Pb2ScVO6 (space group Amm2, no. 38), on the lattice of Pb2ScNbO6 by DFT-PBEsol → bulk modulus K 77 GPa
CsCl-type YRh by RPBE → directionally averaged bare plasma frequency 4.127 eV, orientationally averaged ρλ figure of merit 15.41 10⁻¹⁶ Ω m²
NiCu5 (space group C2/m, no. 12), -1% biaxial strain in the (001) plane by DFT-PBEsol (remark: doubtful) → mean biaxial stress (tension positive) -3.865 GPa
PdLi3 (space group Pm-3m, no. 221) by DFT-PBEsol (remark: without LO-TO splitting) → ω_max(Γ) 436 cm^-1